compound; symmetry; system; theory; remark; smallest-magnitude principal value of the ²⁷Al hyperfine tensor [MHz]; aluminum-27 A-tensor principal value ranked second by magnitude [MHz]; largest-magnitude principal component of A(²⁷Al) [MHz]
corundum (Al2O3); -; Ta interstitial defect (Ta_i), charge +1, spin 1, about S6 symmetry, nucleus: Al with 6 O at 1.85 to 1.98 Å, 5.15 Å from the atom with the most spin, mean of 6 alike; HSE; the isotropic part lacks core polarization; 0.45; 0.47; 1.03
wurtzite AlN; P6_3mc, hexagonal; W atom occupying an Al lattice site (W_Al), charge +2, spin 1/2, about Cs symmetry, nucleus: Al with 4 N at 1.85 to 1.94 Å, 3.21 Å from the atom with the most spin, mean of 2 alike; HSE; the isotropic part lacks core polarization; 20.9; 21.2; 27.6